First-principles data

Compound	System	Method	Remark	d_min(F-Al) at the F solute [angstrom]	d_min(F-Ir) at the F solute [angstrom]	d_min(F-N) at the F solute [angstrom]	net Bader charge of the F solute [e]	Atomic volume of the F solute (Voronoi) [Å3]
F at the coincidence interface of Ir(111) with N-terminated wurtzite AlN(000-1)	most stable site, one solute atom per 0.77 nm², matched at 4:3 surface cells, rotated by 30°, AlN strained by 1% and 1%	r²SCAN	an idealized interface, with no sites tried inside the AlN	1.84	2.49	2.52	-0.81	13.3